Computed values

- CH3CH2O adsorbed on Ru(0001) precovered with 1,5-cyclooctadiene at 1.3 molecules per nm², 1.59 nm² cell, cod: 1,5-cyclooctadiene: RPBE//rev-vdW-DF2 (remark: the same calculation in rev-vdW-DF2 missed its lab check on clean surfaces; the clean surface's cell may differ in width) change in adsorption energy from the clean surface (positive if weaker) 0.21 eV
- In-Zn-O in the amorphous phase (In:Zn at. ratio 1:5), Zn atom (neighbours O at 1.91, 1.94 and 1.96 Å; H at 1.67 Å; nearest metal Zn at 2.76 Å; 1.67 Å from the defect) at interstitial H (charge -1; as H on metal; nearest metals Zn at 1.7 Å, Zn at 1.7 Å, Zn at 1.9 Å, Zn at 3.1 Å and Zn at 3.2 Å): r2SCAN ΔSCF (remark: not checked against measurements; a learned potential made the glass; usually not the lowest form at this charge; without the cell's charged background, about 0.2 eV higher per unit of positive charge) core-level Zn 2p binding-energy shift (relative to its element's mean in the defect-free film) 0.47 eV
- wurtzite GaN (space group P63mc), Fe on Ga's site next to Sc on Ga's site, charge +1, spin 2, about C1 symmetry, nucleus: Fe with 4 N at 1.87 to 1.94 Å, part of the defect and with the most spin: r2SCAN on HSE06 geometries net spin on the atom (in its Voronoi cell) 3.511 electrons
- P42/nmc-phase Hf0.5Zr0.5O2 whose cation sites are 3.12% Ba and whose O sites are 1.56% vacant, the vacancies compensating the dopant, coherent with the (001) plane of the polar phase at +1% biaxial strain, in its own most stable orientation, one SQS supercell (Zr16Hf15BaO63): r2SCAN+rVV10 (remark: this method missed its lab check; the tetragonal cell is distorted, and is tetragonal only on average) energy relative to the polar Pca21 film 62.1 meV per formula unit
- single-layer MoS2 with 8.6 adsorbed Cl atoms per nm², reaction 1/2 Cl2(g) → Cl(surface), 1.40 nm^2 surface supercell: r2SCAN+rVV10 (remark: not checked against measurements; a rebuilt layer, which a real surface needn't reach; its electronic state is in doubt) mean reaction energy (from 2.9 per nm² up to this coverage) -0.21 eV
- In-Ga-O in the amorphous phase (In:Ga at. ratio 3:1), In atom (bonded to 5 O at 2.09 to 2.19 Å), defect-free, melt-quenched sample 7: r2SCAN with semicore states (remark: such values missed their lab check, which had only other elements; a learned potential made the glass) quadrupole coupling C_Q of ¹¹⁵In 218 MHz
- IrSi (space group #62), solute Cr atoms, element-rich limits at μ_i = μ_i(pure element) or where a vacancy formation energy reaches zero, other compounds neglected: optB86b-vdW on r2SCAN geometries (remark: not checked against measurements) equilibrium activation energy of diffusion as an interstitial, from its most stable site (Ir-rich) 2.69 eV, equilibrium activation energy of diffusion as an interstitial, from its most stable site (Si-rich) 3.99 eV
- formation of [Ta(HPO4)(H2PO4)(OH)3]⁻ and 2 H2O from [Ta(HPO4)(OH)4(H2O)]⁻ and H3PO4 in water, ligand, in any protonation state: phosphate: ωB97M-V/SMD//B3LYP-D4 with 12 explicit outer waters (remark: not checked against measurements, and ωB97M-V/SMD's mean absolute error on binding constants is 2.5 log units) log10 of the equilibrium constant at 25 °C 4.7, standard Gibbs energy of reaction at 25 °C -26.9 kJ/mol
- cathodic half-reaction [Sn(C6H4O2)(OH)4]²⁻ + 2 H⁺ + 2 e⁻ → [Sn(C6H4O2)(OH)2]²⁻ + 2 H2O in aqueous medium, ligand, in any protonation state: catecholate: r2SCAN-D4/SMD//B3LYP-D4 with no outer waters (remark: the same calculation in ωB97M-V/SMD missed its lab check; the method's mean absolute error on like measurements is 0.26 V) standard reduction potential vs SHE -0.19 V
- GaP, pair made of a missing gallium atom and oxygen at the phosphorus position, charge 0, spin 1, about C3v symmetry, nucleus: P with 4 Ga at 2.36 to 2.37 Å, 3.91 Å from the atom with the most spin, mean of 3 alike: r2SCAN on HSE06 geometries (remark: the isotropic part lacks core polarization) isotropic ³¹P hyperfine coupling a 14.3 MHz, axial ³¹P hyperfine coupling b (A∥ = a + 2b) 6.85 MHz
- bixbyite In2O3 (space group #206), pair made of an oxygen interstitial and gallium at the indium position, charge +1, spin 1/2, on the In site with 6 O at a mean 2.19 Å, about C1 symmetry, nucleus: In with 6 O at 2.13 to 2.24 Å, 4.7 Å from the atom with the most spin: r2SCAN on HSE06 geometries quadrupole coupling eQVzz/h of ¹¹⁵In -84.7 MHz, net spin on the atom (in its Voronoi cell) 0.001 electrons
- aminated monoclinic-phase HfO2(001) surface with 3.8 nm⁻² bridging NH2 plus 3.8 nm⁻² bridging OH, band of the rock of NH2 bonded to two Hf (one mode per cell) at the reacting site after the step N-H* + MoO2Cl2 → N-MoO2Cl* + HCl, supercell cross-section 1.1 nm²: r2SCAN+rVV10 (remark: not checked against measurements; the product may have lower forms) infrared intensity (per cell, field normal to the surface) 3.0 km/mol